Simulation summary

With DFT-r2SCAN, we obtain for Be2Os(CN)6 [P1] an electronic permittivity of 3.59.
Calculations on Th2Al [I4/mcm] with r2SCAN, from the Fermi surface yield a mean plasma frequency of 3.98 eV.
Calculations on Li3FeMoO5 [P1] with DFT-r2SCAN yield a density of 4.74 g/cm³, an energy above competing phases of 15 meV/atom and a cohesive energy of 5.00 eV/atom.
Calculations on Yb2Ag7 [Cmcm] with DFT-r2SCAN yield a shear modulus of 29 GPa and a Young's modulus of 77 GPa.
With r2SCAN with independent particles and HSE06's gap, at long wavelengths, we obtain for Hg2Mo2O7 [P-1] a long-wave birefringence by independent particles of 0.421 and a long-wave refractive index by independent particles of 2.39.
Calculations on cesium tin tribromide (CsSnBr3) [I4/mcm] with DFT-HSE06 yield a theoretical band gap of 0.94 eV.
With PBEsol, harmonic, we obtain for CsNaPO3F [P21/m] a lowest optical phonon at Γ (negative if imaginary) by PBEsol of 35 cm⁻¹, a highest phonon at Γ without the LO shift by PBEsol of 1129 cm⁻¹, a lowest phonon among the waves that double the cell (negative if imaginary) by PBEsol of 26 cm⁻¹, a most imaginary phonon (negative, or 0 if there is none) by PBEsol of 0 cm⁻¹, a top of the phonon spectrum by PBEsol of 1180 cm⁻¹ and a mean phonon frequency by PBEsol of 361 cm⁻¹.
Calculations on LiPdCu6 [P4/mmm] with DFT-r2SCAN yield a net moment of 0.00 μB/atom.
Calculations on CaZn2Al2 [I4/mmm] with r2SCAN, from the Fermi surface yield a mean plasma frequency of 6.34 eV.
With DFT-r2SCAN, we obtain for Na2Ba4O4(O2) [R3m] an energy of formation of -2.19 eV/atom.
With r2SCAN+rVV10, we obtain for HgScAsI2 [R3m] a volume of 30.5 Å³/atom.
With DFT-HSE06, we obtain for MgBe2Ta2N4 [R-3m] a theoretical band gap of 1.02 eV.